DFT results

[HSE] InAl5AsSb5 [P3m1], -1.5% equibiaxial strain in (11-20): V/N = 28.6 Å^3/atom
[PET-OMat-S (machine-learned potential)] MgCuPtAl [F-43m]: V/N = 14.7 Å^3/atom